At the r2SCAN+rVV10 level, single Ca atom on suspended single-layer 1H-MoSe₂ with one V_Se in the top face (remark: not checked against measurements; assumes that the spin changes freely) shows a barrier to pass through the sheet from where it lands (from above) of 5.66 eV and a barrier to pass through the sheet from where it lands (from below) of 4.11 eV.
According to r2SCAN, interstitial O in zirconium (space group P6₃/mmc, No. 194) (energetically preferred site, O with 6 neighboring Zr) has a vibrational energy ħω of O in the fixed host (lowest of three modes) of 50 meV, a vibrational energy ħω of O in the fixed host (middle of three modes) of 50 meV and a vibrational energy ħω of O in the fixed host (highest of three modes) of 50 meV.
At the r2SCAN+rVV10 level, the removal of one surface atom as RuF(g) on 0.25 ML O(hcp)-(2×2)/Ru(0001) + 4.0 F(ads) per nm² (A = 1.01 nm² per surface cell) (remark: not checked against measurements; an upper bound) shows a removal energy (at the easiest site found, with any ligands taken from the surface) of 7.44 eV.
At the r2SCAN + Boltzmann transport with a constant mean free path level, Ta₃B₂ (space group P4/mbm, No. 127) (r²SCAN geometry) (remark: this method missed its lab check) shows an ordinary weak-field Hall coefficient at 295 K (negative if electron-like) (field along a) of 2.83 ×10⁻¹⁰ m³/C, an ordinary weak-field Hall coefficient at 295 K (negative if electron-like) (field along c) of 2.84 ×10⁻¹⁰ m³/C and an ordinary weak-field Hall coefficient at 295 K (negative if electron-like) (averaged over directions) of 2.83 ×10⁻¹⁰ m³/C.